Simulation summary

When CHOH on the (110) surface of molybdenum precovered with 5.3 chlorine atoms per nm² (cell cross-section 1.12 nm^2) is calculated with rev-vdW-DF2 (remark: this method missed its lab check on clean surfaces; an adsorbed state may be short-lived), the change in adsorption energy from the clean surface (positive if weaker) is 0.44 eV.
We ran optB88-vdW//rev-vdW-DF2 on RuH2(PF3)3 adsorbed on the Ru(0001) surface precovered with 5.7 × 10^14 CO/cm² (cell cross-section 1.59 nm^2) (remark: the same calculation in rev-vdW-DF2 missed its lab check on clean surfaces; an adsorbed state may be short-lived) and found that its change in adsorption energy from the clean surface (positive if weaker) is 0.28 eV.